Calculated properties

compound	case	functional	remark	⁷¹Ga quadrupole coupling C_Q (eQV_zz/h) [MHz]
InGaZnO4 (amorphous)	Ga atom (bonded to 4 O; 2.36 Å from the defect) at an O vacancy (charge +2; the missing O was bonded to 1 In, 1 Ga and 2 Zn; nearest metals Zn at 1.9 Å, Ga at 2.4 Å, Zn at 2.5 Å, In at 2.6 Å and Ga at 3.4 Å)	HSE06 on r2SCAN geometries	such values missed their lab check; a learned potential made the glass; includes a lasting rearrangement of the glass	19.1